## substitutional S_Si near the interface of SiO2 with an Si(001) substrate, at a depth of 4.0 Å in the Si from interface 1
TASK results
remark: one site in one model; shallow levels aren't counted
stable charge with the Fermi level at the VBM of Si: 1 e
stable charge with the Fermi level at the CBM of Si: 0.00 e

## an O vacancy with added H near the interface of HfO2/SiO2 on Si(001) (model 2), 1.0 Å into the amorphous SiO2 from interface 1, the upper (001) face of Si against SiO2
r²SCAN results
remark: one site in one model; shallow levels aren't counted
stable charge with the Fermi level at the VBM of Si: 1 e
stable charge with the Fermi level at the CBM of Si: 0.00 e

## N vacancy with added H and F near the interface of Si3N4 on Si(001), at a depth of 0.1 Å in the Si from interface 1
HISS results
remark: one site in one model; shallow levels aren't counted
stable charge with the Fermi level at the VBM of Si: 1 e
stable charge with the Fermi level at the CBM of Si: 0.00 e